formula & space group & system & functional & remark & relaxed ΔW_sep per P atom (bulk-to-surface E_seg, negative if embrittling) [eV] & relative change in relaxed work of separation with respect to the pure crystal [%] \\
\hline
Fe & Im-3m & cleavage through a sheet of P on Fe sites in the (100) plane, 3.22 P per nm² or 1 per 4 primitive cells of the plane, neutral cell, cut between atomic planes 1.39 Å apart & PBEsol & this method missed its lab check & -1.13 & -9.4 \\